DFT results

According to DFT (PBEsol), a foreign Pb atom on the (110) crystal face of cubic Mo (space group #229) (unreconstructed, with the step along [1-11], on the vicinal (5 4 -1) surface with terraces 11.5 Å wide, one Pb per 8.1 Å of step, with Pb as an adatom on the terrace) has a Δz above the unrelaxed top layer of the terrace of 2.23 Å and a shortest Pb-Mo interatomic distance of 2.83 Å.